Computed values

the formation of Mo(s) and 2 C6H6(g) from Mo(C6H6)2(g) was studied in rev-vdW-DF2 (remark: this method missed its lab check, putting depositions too far uphill), where its reaction energy without zero-point or thermal corrections equals -1.50 eV, its ΔG at 200 °C with each gas at 1 bar equals -2.27 eV, its ΔG at 300 °C with each gas at 1 bar equals -2.43 eV and its ΔG at 400 °C with each gas at 1 bar equals -2.59 eV.

the reaction Ru(Me-amd)2(CO)2(g) + 4 (CH3)2NNH2(g) → Ru(s) + 4 CH3NCH2(g) + 8 HCN(g) + 2 CO(g) + 11 H2(g) (Me-amd: N,N'-dimethylacetamidinate) was studied in RPBE//rev-vdW-DF2 (remark: this method missed its lab check, putting depositions too far uphill), where its reaction energy without zero-point or thermal corrections equals 13.42 eV, its ΔG at 200 °C with each gas at 1 bar equals -3.42 eV, its ΔG at 300 °C with each gas at 1 bar equals -6.23 eV and its ΔG at 400 °C with each gas at 1 bar equals -9.08 eV.